* RbBaHgBi in F-43m: DFT-PBEsol (remark: doubtful) direction-averaged optical dielectric constant 19.82, static refractive index n(0) averaged over directions 4.452
* Nb3Ru4Ni in I4/mmm: MS1 total magnetic moment per atom 0.08 μ_B/atom
* Ni6AgAuZn4 in I4/mmm: DFT-PBEsol elastic tensor component C33 190.3 GPa, elastic tensor component C44 116.1 GPa, νH 0.351, polycrystalline longitudinal elastic wave velocity vl 4.923 km s⁻¹, polycrystalline transverse sound velocity 2.361 km s⁻¹, θD from elastic constants 343.9 K
* LaCrCl2F4 in I4/mmm, +1% (001) biaxial strain: DFT-HSE06 computed energy band gap 4.18 eV
* dibismuth tetroxide (BiO2) in P4_2/mnm, starting space group Imma: rSCAN (remark: doubtful: it includes the strain energy of another functional's geometry) enthalpy of formation -1.09 eV per atom
* MnGaAl3 in Imma, spin polarization neglected: DFT (LDA) (remark: doubtful: it includes the strain energy of another functional's geometry) energy difference ΔE with respect to the ferromagnetically initialised state -2.27 meV per Mn atom
* α-oxygen: r2SCAN0 highest spin magnetic moment among all atomic sites 0.851 Bohr magnetons
* Ti6CrSb2 in Amm2, P = 3 GPa: DFT-PBEsol lattice parameter along the a axis 3.343 Å, lattice parameter b 12.52 Å, unit-cell edge length c 7.212 Å, crystal density 6.413 g/cc, mean nearest-neighbour distance 2.619 Å, shortest center-to-vertex distance in the Cr coordination polyhedron 2.413 Å
* iron mononitride (FeN) in I4/mmm: r2SCAN+SOC DOS within ~0.4 eV of EF 0.825 states/eV per atom, highest spin magnetic moment among all atomic sites 2.791 Bohr magnetons, largest orbital moment magnitude on any atom 0.041 Bohr magnetons
* Hf2IrPdSi2 in Pmn2_1: DFT-PBEsol computed energy band gap 0.00 eV
* W4Se5S3 in Cm, -1.5% [010] uniaxial strain: r2SCAN+D3(BJ) distance from sulfur to the furthest atom in its first coordination sphere 2.410 Å, average Poisson strain 0.280 %
* MnP-type PdGe in Pnma, -3.6% biaxial strain in the (001) plane: DFT-PBEsol DOS within ~0.2 eV of EF 0.303 states/eV per atom, energy difference ΔE with respect to the unstrained lattice 26.76 meV atom⁻¹, mean in-plane stress σ∥ (positive = tensile) -7.387 GPa